At the HSE06 level, CsRb₃Zn₂Pb₂ in Pm shows a theoretical smallest direct gap of 0.59 eV, a theoretical E_g (with SOC) of 0.48 eV and a theoretical SOC-corrected minimum direct gap of 0.68 eV.